As1 Fe1 Sb1 [Pmn21, #31], (100) face, 7.5 Å thick / MACE-MPA-0 (machine-learned potential) / γ_surf 1.1 J m-2